Calculations on La2Sn (space group P63/mmc) (in the La2Pb lattice) with PET-OMat-S (machine-learned potential) yield a lowest Γ-point phonon frequency excluding acoustic modes (imaginary reported as negative) of 58.04 cm⁻¹.
Calculations on ZnCo2S4 (space group Fd-3m) (+2% uniaxial strain along [001]) with GGA-PBEsol yield a crystallographic density D_x of 4.799 g cm⁻³, an average nearest-neighbor distance of 2.246 angstrom, a shortest S nearest-neighbour distance of 2.234 angstrom, a longest center-to-vertex distance in the S coordination polyhedron of 2.323 angstrom and a mean strain normal to the load axis of -0.639 %.